Calculated properties

formula  symmetry  system  theory  remark  result
m-HfO<sub>2</sub> (P21/c) with 25 cat.% Zr filling consecutive cation layers one by one along the polar phase's a axis  -  stress-free, Hf24Zr8O64 cell  HSE06  not checked against measurements  mean optical permittivity 4.33
isolated Cr⁰–Ni⁰ atom pair  -  lowest electronic state found  scalar-relativistic r2SCAN  -  highest occupied orbital energy (0.6 Å apart) -2.61 eV; highest occupied orbital energy (0.7 Å apart) -4.25 eV; highest occupied orbital energy (0.8 Å apart) -4.33 eV; highest occupied orbital energy (0.9 Å apart) -4.35 eV; highest occupied orbital energy (1 Å apart) -3.52 eV; highest occupied orbital energy (1.1 Å apart) -3.37 eV
freestanding (101)-oriented ZrO<sub>2</sub> thin film 8 cation layers thick, cut from the ferroelectric orthorhombic Pca2_1 phase  -  polar axis c, with 3 × (O replaced by NH) on each face per 37 Å² cell, faces named by its polarization as cut  HSE06 on r2SCAN+rVV10 geometries  not checked against measurements; the film left that phase as it relaxed, and what it became depends on the search  excess energy per surface area (mean of both faces, relative to the crystal and free NH3 and H2O at 0 K) 2.785 J/m²; energy relative to the bulk monoclinic (P21/c) phase and free NH3 and H2O at 0 K 868.4 meV per cation; energy change from the bare film (per O replaced by NH, taking up NH3 and giving off H2O, negative if favorable) 0.777 eV
(001)-(2×1) surface of Si, clean away from the reaction site  -  reaction AsH* → As* + H* (decomposition of an adsorbed fragment; the group's H moves to a surface Si atom that is two bonds from its site) bridging the two atoms of one dimer (Si and Si), 2.36 nm² cell  rev-vdW-DF2//r2SCAN+rVV10  not checked against measurements; its electronic state is in doubt; the path was followed in a higher electronic state  reaction energy -0.06 eV
Ru/1T-HfS<sub>2</sub> monolayer (single adatom)  -  -  r2SCAN+rVV10  -  distance to the nearest S atom (at the easiest hop's saddle) 2.28 Å; height above the clean surface's outermost atom (at the easiest hop's saddle) 0.98 Å; Bader charge (at the easiest hop's saddle) 0.29 e; magnitude of its Hirshfeld spin moment (at the easiest hop's saddle) 1.74 μB
the fourth transition state in the aqueous cleavage of the Ge-O bond of Ge(OH)F2-OGe(OH)3 (a cluster model of GeO2) by F⁻  -  3 further explicit waters, etchant at 1 mol/L, associative path; at this point: Ge-O breaks  B3LYP-D4/C-PCM  -  Ge-O distance (bond to the leaving group) 2.640 Å; magnitude of the imaginary frequency 46 cm-1
the gas-phase ligand exchange WO2Cl2 + Si2H6 → WH(O)2Cl + SiH3SiH2Cl  -  -  PBE0-D3(BJ)//ωB97X-D3(BJ)  not checked against measurements  activation enthalpy at 298 K (from separated reactants, singlet path) 91.6 kJ/mol
NiSi2  -  (553) surface, fluorite structure, unreconstructed, terrace ending in a whole Si-Ni-Si layer, vicinal to (111), second lowest-energy edge termination in PBEsol at midway chemical potentials, whose least coordinated atom is Ni with 4 neighbours, with 1 fewer Si atom per period than the crystal and its terraces would have  RPBE on rescaled PBEsol geometries  not checked against measurements  surface energy (chemical potentials midway between the pure elements' limits) 1.02 J/m²
HCl + Ta(O)(OH)<sub>2</sub>(NHTa(O)(OH)<sub>2</sub>) → Ta(O)(OH)<sub>2</sub>(NH<sub>2</sub>) + Ta(O)Cl(OH)<sub>2</sub> (in water)  -  undissociated molecules at 1 mol/L in pure water, no explicit solvent  LC-ωPBE-D3(BJ)/SMD//B3LYP-D4  checked against only a few measurements  Gibbs energy of reaction at 25 °C -59.4 kJ/mol
a-HfO<sub>2</sub> (6.7 OH/nm²)  -  reaction O-H* + MoO2Cl2 → O-MoO2Cl* + HCl at a full inhibitor layer of aniline (bound by aniline + OH* → C6H6N* + H2O; 4.2 per nm²), less one molecule per cell,, 1.19 nm² cell, gas at 10 Pa  transition-state theory on r2SCAN+rVV10  not checked against measurements; a higher saddle may lie on the way; one patch of a glass that a learned potential made; with estimated vibrations  Arrhenius activation energy of the reaction from the adsorbed state (400 °C) 1.27 eV; log10 of the prefactor of the reaction from the adsorbed state in s⁻¹ (400 °C) 13.2; log10 of the rate constant of the reaction from the adsorbed state in s⁻¹ (400 °C) 3.7; log10 of the reaction probability per collision (400 °C) -5.0
gas-phase reaction Te(NEt2)2 + H2O → Te(NEt2)(OH) + HNEt2  -  -  ωB97M-V//PBE0-D3(BJ)  not checked against measurements; the barrier from the reactants' complex may be much higher  activation enthalpy at 298 K (one step, from separated reactants) 32.9 kJ/mol; Gibbs energy of activation at 298 K and 1 bar (one step, from separated reactants) 80 kJ/mol; Gibbs energy of activation at 500 K and 1 bar (one step, from separated reactants) 112 kJ/mol; Gibbs energy of activation at 700 K and 1 bar (one step, from separated reactants) 144 kJ/mol
gas-phase dissociation Ru(PhEt)(C4H6) → Ru(PhEt) + 1,3-C4H6  -  PhEt: ethylbenzene, ligand: butadiene  PBE0-D3(BJ)//ωB97X-D3(BJ)  not checked against measurements  bond dissociation energy at 0 K 3.55 eV
t-phase ZrO<sub>2</sub> (space group P42/nmc) with 3.12 cation% Ce  -  stress-free, one quasi-random Zr31CeO64 cell  GGA-PBEsol  not checked against measurements  mean optical permittivity 5.67
W(110), with half a layer of O in threefold hollows (2×1)  -  reaction aniline → C6H6N* + H* (by C-H scission, with the H going to the surface's O), 1.13 nm² cell, gas at 10 Pa  transition-state theory on rev-vdW-DF2//r2SCAN+rVV10  this method missed its lab check on sticking probabilities; the product can fall back, so it assumes a further step that takes 1 s; with estimated vibrations  log10 of the net rate per site in s⁻¹, ignoring competing reactions (150 °C) -12.1; log10 of the net rate per site in s⁻¹, ignoring competing reactions (250 °C) -12.6; log10 of the net rate per site in s⁻¹, ignoring competing reactions (350 °C) -12.9; log10 of the net rate per site in s⁻¹, ignoring competing reactions (450 °C) -13.1
Ti,C-codoped wurtzite Al<sub>0.67</sub>Sc<sub>0.33</sub>N with 4.17% of the cation sites occupied by Ti and 4.17% of the anion sites by C  -  stress-free, one quasi-random Al30Sc16Ti2C2N46 cell  r2SCAN+rVV10  -  effective coordination number of N 3.8; mean bond length of N 1.950 Å; effective coordination number of C 3.9; mean bond length of C 2.019 Å
elemental ruthenium  Fm-3m  Ge substituting for Ru at an intrinsic stacking fault (ISF) on (111)  r2SCAN (VASP)  this method missed its lab check; the reference site may not be converged  change in the fault energy per 1% of sites (estimated for a dilute random solution) 25.0 mJ/m²
gaseous AlH  -  name: aluminium monohydride  B2GP-PLYP-D3(BJ)//ωB97X-D3(BJ)  not checked against measurements  vertical electron affinity 0.10 eV
polar orthorhombic (Pca2_1) HfO<sub>2</sub>, Al on 12.5% of cation sites, Ce on 6.25% of cation sites, compensating O vacancies on 3.12% of O sites  -  stress-free, one quasi-random Hf26Al4Ce2O62 cell, single domain, axis 1 the long one and 3 along the polarization as counted from fluorite  r2SCAN+rVV10  not checked against measurements; uncertain, as one strain is very soft  piezoelectric constant d33 -7.2 pm/V; piezoelectric constant d31 -0.8 pm/V; piezoelectric constant d32 -2.7 pm/V; piezoelectric constant d15 -0.2 pm/V; piezoelectric constant d24 11.0 pm/V
α-quartz SiO2  P3221  C on O's site next to C on Si's site, charge 0, C1 symmetry  HSE06 at r2SCAN's lattice  -  bond length C-C (at the defect) 1.355 Å; mean distance from C to 2 O neighbours (for the defect's C nearest to O) 1.327 Å
amorphous Al<sub>2</sub>O<sub>3</sub> network  -  reaction Al-O + NH3 → Al-NH2 + H-O of one molecule with one Al-O bond, at one 1.77 Å bond picked as typical, with the attacked Al bonded to 4 O, and the leaving O to 3 Al at angles of 115° and 118° to the bond  r2SCAN+rVV10  barely checked against measurements; a learned potential made the glass; other bonds change too; probably about 0.2 eV too low, to judge by coupled cluster on molecules; the search is unsure in glasses with a metal; the attacked bond doesn't fully break; a higher saddle may lie on the way  transition-state energy (relative to the free gas and the empty glass) 2.41 eV
gaseous SiOCl2⁺  -  doublet, cation of: dichlorooxosilicon  ωB97X-D3(BJ)  -  Hirshfeld charge on the Si atom 0.72 e; Hirshfeld charge on the O atom -0.04 e; Hirshfeld charge on each Cl atom 0.16 e; Hirshfeld spin population on the Si atom 0.05; Hirshfeld spin population on the O atom 0.89; Hirshfeld spin population on each Cl atom 0.03
ZrCl<sub>4</sub> + SiCl<sub>3</sub> → ZrCl<sub>3</sub> + SiCl<sub>4</sub> (abstraction, gas phase)  -  -  CCSD(T)//ωB97X-D3(BJ)  the same calculation in ωB97M-V missed its lab check on activation energies; its basis overbinds saddles with such heavy atoms, so the barrier is probably too low  activation enthalpy at 298 K (from separated reactants, doublet path) 24.5 kJ/mol
clean TiN (100) facet  -  bis(ethylcyclopentadienyl)ruthenium adsorbed on a full inhibitor layer of hexanethiol (bound by HexSH → C6H13S* + ½ H2; 5.6 per nm²), less one molecule per cell,, 1.78 nm² cell  r2SCAN+rVV10  -  shortest distance from the molecule's H to an inhibitor's H 2.28 Å; height of the precursor's Ru above the undisturbed layer's top heavy atom 2.1 Å; net Bader charge of the adsorbed molecule 0.02 e
amorphous Si3N4 with 4.3 NH2 and 4.3 NH per nm²  -  reaction [C2H3O2]* + Ru(EtCp)(NC4H4) → EtCp* + [C2H3O2]Ru(NC4H4) (Ru(EtCp)(NC4H4) = (ethylcyclopentadienyl)(pyrrolyl)ruthenium) at a full inhibitor layer of acetic acid (bound by AcOH + NH2* → C2H3O2* + NH3; 4.3 per nm²), less one molecule per cell,, 1.16 nm² cell, gas at 10 Pa  transition-state theory on optB88-vdW//r2SCAN+rVV10  not checked against measurements; from a constrained structure, not a true saddle; its edge-sharing tetrahedra may be unusually reactive; one patch of a glass that a learned potential made; the slab has a lower form; with estimated vibrations  log10 of the rate constant of the reaction from the adsorbed state in s⁻¹ (250 °C) -36.7
CuAu-type In<sub>0.5</sub>Ga<sub>0.5</sub>As  -  substitutional C on the As site, In and Ga in alternate (001) planes (the real alloy is mostly random), charge -1, atom: As with 2 Ga at 2.50 to 2.57 Å and 2 In at 2.62 Å, 4.0 Å from the defect  PBEsol ΔSCF on r2SCAN geometries  such values missed their lab check; one k-point can split like atoms by about 0.3 eV  core-level As 3d binding-energy shift (relative to the perfect crystal) -0.27 eV
the gas-phase ligand exchange ScCl3 + AlH3 → ScHCl2 + AlH2Cl  -  -  ωB97X-D3(BJ)  -  Sc-Cl distance (reacting bond in the first reactant) 2.27 Å; Sc-Cl Mayer bond order (reacting bond in the first reactant) 1.09; Hirshfeld charge on the Sc in the first reactant 0.70 e; Al-H distance (reacting bond in the second reactant) 1.59 Å; Al-H Mayer bond order (reacting bond in the second reactant) 0.95; Hirshfeld charge on the Al in the second reactant 0.49 e
tetragonal (P42/nmc) ZrO2 with B on 6.25% of the cation sites and compensating vacancies on 1.56% of the O sites  -  stress-free, one quasi-random Zr30B2O63 cell  r2SCAN+rVV10  the tetragonal cell is distorted, and is tetragonal only on average  mean Bader charge of B 2.43 e; mean Bader charge of Zr 2.70 e; mean Bader charge of O -1.36 e
the reaction HI* + O* → OH* + I* on Al/Rh-terminated RhAl(110)  -  -  harmonic transition-state theory on r2SCAN+rVV10//rev-vdW-DF2  the same calculation in rev-vdW-DF2 missed its lab check on barriers  log10 of the forward rate constant in s⁻¹ (200 °C, per site at unit coverages) 13.0; log10 of the forward rate constant in s⁻¹ (300 °C, per site at unit coverages) 13.0; log10 of the forward rate constant in s⁻¹ (400 °C, per site at unit coverages) 13.0; log10 of the backward rate constant in s⁻¹ (300 °C, per site at unit coverages) 0.3
Ti adsorbed on free-standing single-layer 2H-MoTe<sub>2</sub>  -  -  HSE06  the same atoms are lower as another defect; not checked against measurements  formation energy when neutral (from hcp Ti) 2.70 eV
gaseous PdO(OH)  -  name: hydroxooxopalladium  ωB97X-D3(BJ)  -  shortest Pd-O distance (center to ligand) 1.765 Å; longest Pd-O distance (center to ligand) 1.905 Å; O-Pd-O angle 178 degrees
isolated F⁰–Cs⁰ atom pair  -  lowest electronic state found  scalar-relativistic r2SCAN  -  highest occupied orbital energy (0.2 Å apart) -2.79 eV; highest occupied orbital energy (0.25 Å apart) -2.97 eV; highest occupied orbital energy (0.3 Å apart) -3.84 eV; highest occupied orbital energy (0.35 Å apart) -1.22 eV; highest occupied orbital energy (0.4 Å apart) -1.87 eV; highest occupied orbital energy (0.45 Å apart) -2.17 eV
amorphous Al<sub>2</sub>O<sub>3</sub> capped with amorphous HfO<sub>2</sub>  -  O atom (bonded to 3 Hf at 2.04 to 2.36 Å; 4.7 Å from the defect's centre; 3.3 Å into the amorphous HfO2 from the interface) at an O vacancy (charge 0; 4.1 Å into the amorphous HfO2 from the interface) in a stack  HSE06  one small model of the interface  intrinsic-atomic-orbital (IAO) charge of O (ground state) -0.78 e